DFT results

aqueous-phase deprotonation reaction [Fe(C₆H₅N₃)(H₂O)₅]²⁺ → [Fe(C₆H₄N₃)(H₂O)₅]⁺ + H⁺, ligand, in any protonation state: benzotriazole by r²SCAN-D4/SMD//B3LYP-D4 with no outer waters and a literature proton hydration energy (remark: the same calculation in ωB97M-V/SMD missed its lab check; the method's mean absolute error on like measurements is 4.0 log units) -> ionisation constant pKa at 25 °C 5.2
dissociation of aqueous [NbO(OH)₃(H₂O)₂] into H⁺ and [NbO(OH)₄(H₂O)]⁻ by r²SCAN-D4/SMD//B3LYP-D4 with 12 explicit outer waters (remark: the same calculation in ωB97M-V/SMD missed its lab check; the method's mean absolute error on like measurements is 2.6 log units) -> ionisation constant pKa at 25 °C 4.4
loss of H⁺ from [PtCl₃(H₂O)]⁻ to give [PtCl₃(OH)]²⁻ in aqueous solution by ωB97M-V/SMD//B3LYP-D4 with 12 explicit outer waters (remark: this method missed its lab check; the method's mean absolute error on like measurements is 1.6 log units) -> ionisation constant pKa at 25 °C 9.6, standard Gibbs energy of reaction (Δ_rG°) at 25 °C 54.5 kJ mol⁻¹
aqueous-phase deprotonation reaction [MoO₂(H₂O)₄]²⁺ → [MoO₂(OH)(H₂O)₃]⁺ + H⁺ by ωB97M-V/C-PCM//B3LYP-D4 with no outer waters and a literature proton hydration energy (remark: the same calculation in ωB97M-V/SMD missed its lab check) -> ionisation constant pKa at 25 °C -20.3
AlF₃(H₂O)₃(aq) = AlF₃(OH)⁻ + 2 H₂O + H⁺ by r²SCAN-D4/SMD//B3LYP-D4 with no outer waters and a literature proton hydration energy (remark: the same calculation in ωB97M-V/SMD missed its lab check; the method's mean absolute error on like measurements is 4.0 log units) -> ionisation constant pKa at 25 °C 1.9
loss of H⁺ from [BF₃(OH)]⁻ to give [BOF₃]²⁻ in aqueous solution by r²SCAN-D4/SMD//B3LYP-D4 with 12 explicit outer waters (remark: the same calculation in ωB97M-V/SMD missed its lab check; the method's mean absolute error on like measurements is 2.6 log units) -> ionisation constant pKa at 25 °C 12.8
aqueous-phase deprotonation reaction [Ru(C₂H₄NO₂)(H₂O)₄]²⁺ → [Ru(C₂H₄NO₂)(OH)(H₂O)₃]⁺ + H⁺, ligand, in any protonation state: glycinate by ωB97M-V/SMD//B3LYP-D4 with no outer waters and a literature proton hydration energy (remark: this method missed its lab check; the method's mean absolute error on like measurements is 4.1 log units) -> ionisation constant pKa at 25 °C -3.4, standard Gibbs energy of reaction (Δ_rG°) at 25 °C -19.4 kJ mol⁻¹
aqueous conversion of NbO(C₂H₃O₂)(OH)₂(H₂O) and H₂O into the NbO(C₂H₃O₂)(OH)₃(H₂O)⁻ anion and H⁺, ligand, in any protonation state: acetate by ωB97M-V/SMD//B3LYP-D4 with no outer waters and a literature proton hydration energy (remark: this method missed its lab check; the method's mean absolute error on like measurements is 4.1 log units) -> ionisation constant pKa at 25 °C 4.5, standard Gibbs energy of reaction (Δ_rG°) at 25 °C 25.7 kJ mol⁻¹
BiF₂(H₂O)₅+ = BiF₂(OH)(H₂O)₂ + 2 H₂O + H+ (aqueous) by ωB97M-V/SMD//B3LYP-D4 with 12 explicit outer waters (remark: this method missed its lab check; the method's mean absolute error on like measurements is 1.6 log units) -> ionisation constant pKa at 25 °C 2.5, standard Gibbs energy of reaction (Δ_rG°) at 25 °C 14.0 kJ mol⁻¹
the aqueous equilibrium [Pb(NH3)(H2O)5]²⁺ ⇌ [Pb(NH3)(OH)(H2O)2]⁺ + 2 H2O + H⁺ by LC-ωPBE-D3(BJ)/SMD//B3LYP-D4 with no outer waters and a literature proton hydration energy (remark: the same calculation in ωB97M-V/SMD missed its lab check; the method's mean absolute error on like measurements is 4.1 log units) -> ionisation constant pKa at 25 °C 5.6
the aqueous equilibrium C2H4O2S ⇌ C2H3O2S⁻ + H⁺, ligand, in any protonation state: thioglycolate by ωB97M-V/SMD//B3LYP-D4 with 12 explicit outer waters (remark: the method's mean absolute error on like measurements is 1.1 log units) -> ionisation constant pKa at 25 °C 4.8, standard Gibbs energy of reaction (Δ_rG°) at 25 °C 27.5 kJ mol⁻¹
the aqueous equilibrium [Cd(NO3)(H2O)5]⁺ ⇌ [Cd(NO3)(OH)(H2O)4] + H⁺, ligand, in any protonation state: nitrate by PBE0-D3(BJ)/SMD//B3LYP-D4 with no outer waters and a literature proton hydration energy (remark: the same calculation in ωB97M-V/SMD missed its lab check; the method's mean absolute error on like measurements is 4.1 log units) -> ionisation constant pKa at 25 °C 13.6
aqueous deprotonation reaction [Ni(NO₃)(H₂O)₅]⁺ → [Ni(NO₃)(OH)(H₂O)₄] + H⁺, ligand, in any protonation state: nitrate by PBE0-D3(BJ)/SMD//B3LYP-D4 with 12 explicit outer waters (remark: the same calculation in ωB97M-V/SMD missed its lab check; the method's mean absolute error on like measurements is 2.2 log units) -> ionisation constant pKa at 25 °C 7.5
the aqueous equilibrium [RuO(O2)(OH)2(H2O)] ⇌ [RuO(O2)(OH)3]⁻ + H⁺, ligand, in any protonation state: peroxide by ωB97M-V/SMD//B3LYP-D4 with no outer waters and a literature proton hydration energy (remark: this method missed its lab check; the method's mean absolute error on like measurements is 4.1 log units; a ligand is largely a radical, so the oxidation state is only formal) -> ionisation constant pKa at 25 °C 0.8, standard Gibbs energy of reaction (Δ_rG°) at 25 °C 4.6 kJ mol⁻¹
acid dissociation [Fe(C₂H₅NO₂)(OH)(H₂O)₄]²⁺ ⇌ [Fe(C₂H₄NO₂)(OH)(H₂O)₃]⁺ + H₂O + H⁺ in water, ligand, in any protonation state: glycinate by LC-ωPBE-D3(BJ)/SMD//B3LYP-D4 with no outer waters and a literature proton hydration energy (remark: the same calculation in ωB97M-V/SMD missed its lab check; the method's mean absolute error on like measurements is 4.1 log units) -> ionisation constant pKa at 25 °C 0.1
the aqueous equilibrium [Ti(C6H5O7)(OH)(H2O)2] ⇌ [Ti(C6H5O7)(OH)2(H2O)]⁻ + H⁺, ligand, in any protonation state: citrate by LC-ωPBE-D3(BJ)/SMD//B3LYP-D4 with no outer waters and a literature proton hydration energy (remark: the same calculation in ωB97M-V/SMD missed its lab check; the method's mean absolute error on like measurements is 4.1 log units) -> ionisation constant pKa at 25 °C 1.9